RbCrGeS3 (P21/m); r2SCAN meta-GGA; electron band mass: 1.10 mₑ
BaMnSnF6 (barium manganese tin fluoride) (P3, #143); r2SCAN+U; minimum Mn–F interatomic distance: 2.07 Å; minimum Sn–F interatomic distance: 2.21 Å; minimum Ba–F interatomic distance: 2.68 Å
bismuth telluroiodide (BiTeI) (P63mc, #186); r2SCAN+rVV10; zz component of the Bi electric-field-gradient tensor in its principal axis system: 4.94 ×10²¹ V/m²; ηQ(Bi): 0.00; absolute value of eQV_zz/h at the bismuth nucleus: 50.4 MHz; highest Bi NQR frequency: 8.40 MHz; zz component of the Te electric-field-gradient tensor in its principal axis system: -6.39 ×10²¹ V/m²; ηQ(Te): 0.00
TlSc5S8 (C2/m); r2SCAN meta-GGA; calculated VBM–CBM gap: 1.80 eV
RbEuZrF7 (Cmcm); r2SCAN meta-GGA; opposite-spin valence band edge below the VBM: 6.38 eV; spin splitting between the conduction band edges: 0.10 eV
Nb4SnB2P (P-6m2, #187); r2SCAN meta-GGA; zz component of the Sn electric-field-gradient tensor in its principal axis system: -27.8 ×10²¹ V/m²; ηQ(Sn): 0.00; zz component of the B electric-field-gradient tensor in its principal axis system: 0.02 ×10²¹ V/m²; zz component of the P electric-field-gradient tensor in its principal axis system: -1.58 ×10²¹ V/m²; ηQ(P): 0.00
Li2CuSb (F-43m); r2SCAN with spin–orbit coupling; VB split-off energy: 0.50 eV; VB spin splitting: 1 meV; spin-orbit-induced spin splitting in the conduction band: 0.00 meV
AgGaP2O7 (P21/c, #14); r2SCAN meta-GGA; electron density-of-states effective mass: 0.50 mₑ; effective density of states in the conduction band at 300 K: 8.9e+18 cm^-3; energy separation to the next conduction band: 1.16 eV; hole eff. mass: 18 mₑ; hole DOS effective mass: 15 mₑ; effective density of states in the valence band at 300 K: 1.4e+21 cm^-3
Cs3Nd2SmS6 (cesium neodymium samarium sulfide) (C2/m, #12); HSE06 hybrid DFT (remark: 4f levels left out); calculated min. direct gap: 3.27 eV
KCu3O2(AsO4)2 (C2/m, #12); r2SCAN meta-GGA; K 3p orbital occupancy per atom: 6.0; mean energy of the filled potassium 3p states measured from the valence band edge: -11.65 eV; Cu 3d orbital occupancy per atom: 9.1; mean energy of the filled copper 3d states measured from the valence band edge: -2.90 eV; As 4s orbital occupancy per atom: 0.5; mean energy of the filled arsenic 4s states measured from the valence band edge: -9.17 eV
Ca2N2S (C2/c); r2SCAN meta-GGA; formation energy per atom: -1.33 eV/atom
Ni-Rh-Pt compound NiRh3Pt4 (I4/mmm, #139); r2SCAN meta-GGA; magnetisation μ0M: 0.46 T; P(EF): -10 %